Al(CH3CH(CH2)CH3)(Me-amd) adsorbed on Al/Ir-terminated IrAl(110) (Me-amd: N,N'-dimethylacetamidinate) was studied in rev-vdW-DF2 (remark: this method missed its lab check), where its reaction energy to form it from solid aluminum and gaseous CH₄, NH₃ and H₂ equals 3.45 eV.
Within DFT-r2SCAN, a-In-Ga-Zn-O with an In:Ga:Zn atomic ratio of 2:1:3 (remark: a learned potential made the glass; not checked against measurements) is found to have an average effective electron mass of 0.213 m_0.
Within RPBE//rev-vdW-DF2, CH2CHC adsorbed on Si-terminated C49-TiSi2(021) (axes a < c < b) (remark: the same calculation in rev-vdW-DF2 missed its lab check) is found to have an energy of formation from CH₄(g) and H₂(g) of 3.95 eV.
A Zn atom (bonded to 4 O; 3.52 Å from the defect) at an O vacancy holding one H (charge +1; as H on metal; the missing O was bonded to 1 In, 2 Ga and 1 Zn; nearest metals Ga at 2.0 Å, Ga at 2.0 Å, Zn at 2.1 Å, In at 2.4 Å and Zn at 3.7 Å) in low-density a-InGaZnO₄ (ρ = 5.24 g/cm³) was studied in DFT-r2SCAN (remark: such values missed their lab check; a learned potential made the glass; the structure isn't a minimum in HSE06), where its ⁶⁷Zn C_Q equals 19.4 MHz and its electric field gradient asymmetry parameter equals 0.18.
the Σ51 (551)[1-10] symmetric tilt grain boundary in fcc Ir was studied in r²SCAN + Landauer transport (remark: this method missed its lab check), where its specific resistance equals 0.590 fΩ m², its average electron reflection coefficient equals 54.1 % and its Landauer conductance per unit area equals 0.9183 ×10¹⁵ S/m².
Aniline adsorbed on 4H-SiC(0001) surface with one OH group bonded to each topmost Si (0.98 nm² cell) was studied in rev-vdW-DF2//r²SCAN+rVV10 (remark: not checked against measurements; on the hexagonally stacked one of this polytype's two terraces), where its E_ads of the molecule (negative = bound) equals -0.55 eV.
Within r²SCAN+SOC + Boltzmann transport with a constant mean free path, La₂Ni₅B₄ (C2/m) (r2SCAN structure, axes b < c < a) (remark: the same calculation in r2SCAN missed its lab check; so anisotropic that a polycrystal's value can lie far from the mean) is found to have a direction-averaged initial slope dρ_H/dB of the ordinary Hall resistivity at 295 K (negative if electron-like) of -0.264 ×10⁻¹⁰ m³/C.
A (1 1 1) slab of TiSi (Pnma) (outer planes as cut: Ti/Ti/Si/Ti at depths of 0.0/0.3/0.5/0.7 Å, axes: 6.5 × 3.6 × 5.0 Å) was studied in r²SCAN+rVV10//rev-vdW-DF2 (remark: not checked against measurements), where its surface energy per unit area (at mid-range chemical potentials) equals 3.0 J m⁻².
The reaction Ru(EtCp)(dmpd) → Ru(EtCp)* + dmpd* (Ru(EtCp)(dmpd) = (2,4-dimethylpentadienyl)(ethylcyclopentadienyl)ruthenium) at a full inhibitor layer of acetylacetone (enol) (bound by Hacac → C5H7O2* + ½ H2; 3.4 per nm²), less one molecule per cell, on pristine TiN(100) (1.78 nm² cell, gas at 10 Pa) was studied in transition-state theory on optB88-vdW//r²SCAN+rVV10 (remark: not checked against measurements; from a constrained structure, not a true saddle; its electronic state is in doubt; the final products' energy is unknown; with estimated vibrations), where its log10 of net reaction events per site per second at 150 °C, disregarding competing reactions equals -52.9, its log10 of net reaction events per site per second at 250 °C, disregarding competing reactions equals -43.1 and its log10 of net reaction events per site per second at 350 °C, disregarding competing reactions equals -36.4.
Within scalar-relativistic CCSD(T), the B + Ba system (two neutral atoms in free space) (lowest electronic state found, head-on collision, by centre-of-mass energy) (remark: not checked against measurements) is found to have a minimum approach distance at an energy of 1000 eV of 0.4163 Å and a minimum approach distance at an energy of 3000 eV of 0.2608 Å.
fcc Cu bicrystal with an asymmetric 52.2° Σ75 boundary (3 4̄ 0)∥(2 1̄1 10) and interstitial S at the boundary (site ranked 9 of 62 from the most stable by a learned potential, 1.04 solute atoms per nm²) was studied in r²SCAN + Landauer transport (remark: this method missed its lab check on pure metals' clean boundaries; the solute changed the boundary's structure), where its ΔRA relative to the clean boundary equals 0.147 fΩ m², its specific resistance equals 0.343 fΩ m², its average electron reflection coefficient equals 28.6 % and its Landauer conductance per unit area equals 0.8337 ×10¹⁵ S/m².
Within PBEsol on r²SCAN+rVV10 geometries, a free-standing (100) film of 8 cation layers cut from tetragonal (P42/nmc) ZrO2 (indexed on a 3.6 × 3.6 × 5.2 Å cell, with 1 × (O replaced by 2 F) on each face per 37 Å² cell) (remark: not checked against measurements; it may have no barrier to the lower form; only metastable) is found to have a surface energy per unit area (mean of both faces, relative to the crystal and free HF and H2O at 0 K) of 0.3 J m⁻², an E − E_ref (ref.: bulk monoclinic P21/c with isolated HF and H₂O at 0 K) of 167.1 meV per cation and a magnitude of the vacuum-level step across the film of 0.00 eV.
the surface reaction CH₂CHCH₂O_ads → CH₂CHCH₂_ads + O_ads on single-crystal Ru(0001) was studied in harmonic transition-state theory on rev-vdW-DF2 (remark: this method missed its lab check on barriers), where its log10(k1/s⁻¹), forward step, T = 200 °C equals 7.3, its log10(k1/s⁻¹), forward step, T = 300 °C equals 8.4, its log10(k1/s⁻¹), forward step, T = 400 °C equals 9.2 and its log10 of the reverse reaction rate per site in s⁻¹ at unit coverages and 300 °C equals -1.2.
Within DFT-PBEsol, monoclinic (P21/c) HfO2 with Mg on 6.25% of the cation sites and compensating vacancies on 3.12% of the O sites (stress-free, one quasi-random Hf30Mg2O62 cell) is found to have an average low-frequency dielectric constant at constant strain of 17.4, a minimum principal static dielectric constant (clamped, constant strain) of 15.0, an intermediate principal static dielectric constant (strain-clamped) of 18.1 and a largest principal static εr at constant strain of 19.1.
gaseous SnMe3(OMe) (name: methoxotrimethyltin) was studied in PBE0-D3(BJ)//ωB97X-D3(BJ) (remark: not checked against measurements; the ion is at best metastable), where its adiabatic electron affinity Eea equals -0.31 eV and its VDE of the anion equals 1.28 eV.
a substitutional nitrogen impurity (N_O) in amorphous In-Ga-Zn-O of composition In:Ga:Zn = 1:3:2 (at an O site originally bonded to Ga at 1.79 Å, Zn at 1.94 Å, Zn at 2.10 Å, In at 2.41 Å) was studied in DD-PBE0 (remark: a learned potential made the glass; not checked against measurements, and a related check on crystals missed; a single hole may be bound too weakly; one site in one model), where its (−/0) level's depth below the conduction band minimum equals 1.49 eV and its (−/0) level relative to the valence band maximum equals 2.47 eV.
Within PBE0-D3(BJ)//ωB97X-D3(BJ), the gas-phase dissociative electron attachment e⁻ + AlH(SiMe3) → AlH + SiMe3⁻ (remark: not checked against measurements) is found to have a thermochemical threshold at 0 K of 0.92 eV.
gaseous GaMe2(SiMe3) (name: dimethyl(trimethylsilyl)gallium) was studied in binary-encounter-Bethe (BEB) theory on Hartree-Fock orbitals with an ωB97M-V threshold (remark: not checked against measurements), where its total electron-impact ionization cross section at 10 eV equals 0.404 Å², its total electron-impact ionization cross section at 12 eV equals 1.14 Å², its total electron-impact ionization cross section at 15 eV equals 2.92 Å², its total electron-impact ionization cross section at 20 eV equals 8.05 Å², its total electron-impact ionization cross section at 30 eV equals 14.9 Å² and its total electron-impact ionization cross section at 50 eV equals 20.4 Å².
The reaction [C4H10O2Si]H* + Ru(EtCp)2 → [C4H10O2Si]Ru(EtCp)* + EtCpH (Ru(EtCp)2 = bis(ethylcyclopentadienyl)ruthenium) at a full inhibitor layer of butyltrihydroxysilane (bound by Si(nBu)(OH)3 + H* → SiC4H11O2* + H2O; 2.8 per nm²), less one molecule per cell, on a-SiO₂ slab with 4.1 surface OH per nm² (1.45 nm² cell) was studied in optB88-vdW//r²SCAN+rVV10 (remark: not checked against measurements; one patch of a glass that a learned potential made; the slab has a lower form), where its reaction energy to the adsorbed products, relative to the separated reactants equals -0.32 eV.
Within DFT-PBEsol, AlN (wurtzite), Mg content 25% and Ta content 12.5% of cation sites ((0001) film at +3% biaxial strain, one quasi-random Al30Mg12Ta6N48 cell, single domain) (remark: the same calculation in r2SCAN+rVV10 missed its lab check; functionals disagree widely) is found to have an effective thin-film piezoelectric coefficient d33,f (substrate-clamped, along the surface normal) of 37.02 pm/V.
the gas-phase reaction S(NEt2)2 → SH(NEt2) + EtN=CHMe was studied in ωB97M(2)//PBE0-D3(BJ) (remark: not checked against measurements), where its molar enthalpy of reaction, Δ_rH_m, at 298 K equals 35.5 kJ mol⁻¹.
MoO₂ on Mo(111) was studied in optB88-vdW//rev-vdW-DF2 (remark: the same calculation in rev-vdW-DF2 missed its lab check on binding energies), where its ΔG_ads (harmonic approximation, 200 °C, 10 Pa) equals -5.80 eV, its ΔG_ads (harmonic approximation, 300 °C, 10 Pa) equals -5.51 eV and its ΔG_ads (harmonic approximation, 400 °C, 10 Pa) equals -5.22 eV.
The reaction SiH2Cl* → SiH2* + Cl* (decomposition of an adsorbed fragment; the group's Cl moves to a surface Si atom that is three or more bonds from its site, and its Si atom bonds to a surface Si atom that is two bonds from its site) at the two atoms of one dimer (Si-SiH2Cl and Si-Cl) on otherwise clean 2×1-reconstructed Si(001) with one P atom at the closest like top site that shares no bond with the site (2.36 nm² cell) was studied in RPBE//r²SCAN+rVV10 (remark: r2SCAN+rVV10 missed its lab check on barriers; a state with two lone dangling bonds may have a lower, spin-polarized form; its electronic state is in doubt), where its activation energy for the back reaction equals 1.09 eV.
the surface reaction Al(CH₃)BrCl* → Al(CH₃)Br* + Cl* on the Al-terminated γ-TiAl(110) surface was studied in harmonic transition-state theory on optB88-vdW//rev-vdW-DF2 (remark: the same calculation in rev-vdW-DF2 missed its lab check on barriers), where its log10(k1/s⁻¹), forward step, T = 200 °C equals 10.5, its log10(k1/s⁻¹), forward step, T = 300 °C equals 10.9, its log10(k1/s⁻¹), forward step, T = 400 °C equals 11.2, its log10 of the reverse reaction rate per site in s⁻¹ at unit coverages and 300 °C equals 12.2 and its log10 of the reaction probability per incident gas molecule at 300 °C equals 0.0.
Sn migration by the vacancy mechanism in Rh (Fm-3m) (path: the lowest for long-range travel, on Rh's site, paired with a vacancy of Rh) was studied in DFT-r2SCAN (remark: the same calculation in PBEsol missed its lab check), where its migration volume (positive if pressure raises the barrier) equals 3.0 Å³, its strain derivative of the migration barrier for biaxial strain in the (111) plane (tensile positive), minimum over orientations equals -95 meV/%, its strain derivative of the migration barrier for biaxial strain in the (111) plane (tensile positive), maximum over orientations equals -59 meV/%, its lower limit over orientations of the slope of hopping barrier versus tensile strain, uniaxial loading along [100] equals -134 meV/% and its upper limit over orientations of the slope of hopping barrier versus tensile strain, uniaxial loading along [100] equals 51 meV/%.
The N–H complex (N(O)–Hᵢ) in bixbyite In₂O₃ (charge +1, spin 1/2, about C1 symmetry, nucleus: In with 5 O at 2.14 to 2.32 Å and 1 N at 2.15 Å, 2.15 Å from the atom with the most spin) was studied in DFT-HSE06 (remark: this charge is never the stable one; the isotropic part lacks core polarization), where its ¹¹⁵In HFC tensor principal value closest to zero equals -194 MHz, its principal ¹¹⁵In hyperfine coupling constant of intermediate magnitude equals -197 MHz and its principal ¹¹⁵In hyperfine coupling constant of largest magnitude equals -205 MHz.
polar orthorhombic (Pca21) Hf₀.₅Zr₀.₅O₂ with V on 12.5% of the cation sites and N on 6.25% of the anion sites (stress-free, one quasi-random Hf14Zr14V4O60N4 cell) was studied in DFT (LDA) (remark: not checked against measurements), where its mean optical dielectric constant equals 5.79.
A C atom occupying an Y lattice site in cubic Y₂O₃ (Ia3̄) (on the 24d site with 6 O neighbours at a mean 2.28 Å) was studied in G0W0 from r²SCAN + r²SCAN relaxation energies (remark: the carriers may be the host's own; a charge may not be stable; the host's gap may be too narrow; not converged with the cell's size; not checked against measurements), where its (3−/2−) level relative to the valence band maximum equals 5.45 eV.
the reactant complex of the gas-phase reaction Al(CH3CH(CH3)O)(CH3)2 + Si(OH)(CH3)(OSiH3)2 → Al(OSi(CH3)(OSiH3)2)(CH3)2 + CH3CH(CH3)OH (singlet; second reactant: a molecular model of a silanol beside a methyl; surface modeled: a low-k organosilicate) was studied in ωB97M-V//ωB97X-D3(BJ) (remark: not checked against measurements), where its H − H(separated reactants) at 298 K equals -99.8 kJ mol⁻¹.
Within harmonic transition-state theory on rev-vdW-DF2, the reaction Ta(CH3NCH2)(N(CH3)2)* → Ta(N(CH3)2)* + CH3NCH2* on Si-terminated TaSi2(10-12) (remark: this method missed its lab check on barriers; the saddle has no imaginary mode on a rigid slab; the barrier may be too low, as DFT didn't follow the whole path) is found to have a log10(k1/s⁻¹), forward step, T = 200 °C of 0.0, a log10(k1/s⁻¹), forward step, T = 300 °C of 2.2, a log10(k1/s⁻¹), forward step, T = 400 °C of 3.9 and a log10 of the reverse reaction rate per site in s⁻¹ at unit coverages and 300 °C of 2.9.
Within r²SCAN+rVV10, anatase TiO2 with 4 Ta for Ti and 1 Ti vacancy in 12 formula units (lowest arrangement found, stress-free, space group P1, the ideal anatase cell's axes a ≤ b) (remark: this method missed its lab check) is found to have an a-axis soft-mode frequency of 239 1/cm, a frequency of the b-polarised soft phonon of 194 1/cm, a soft phonon frequency for polarization along c of 308 1/cm, a relative weight of the soft mode in the phonon part of the permittivity (E ∥ a) of 0.17, a relative contribution of the soft mode to the lattice dielectric constant along b of 0.30 and a Δε_soft/ε_ion along c of 0.22.
Within PBEsol (partly with r²SCAN force constants) + T-matrix and Boltzmann transport, a Ge atom occupying a Si lattice site in beta-Si₃N₄ (P6₃/m) (charge -2, Ge relaxed off the site, like an interstitial beside a vacancy, no free-carrier scattering, 1e20 defects/cm³, averaged over directions) (remark: the same calculation in r2SCAN missed its lab check on dopants that give free carriers; the defect's scattering is probably a little low; may not be converged in the phonon mesh; this method makes the pure crystal's conductivity far too high) is found to have a lattice thermal conductivity κL at 200 K of 90.8 W/m-K, a lattice thermal conductivity κL at 400 K of 52.3 W/m-K and a lattice thermal conductivity κL at 600 K of 38.2 W/m-K.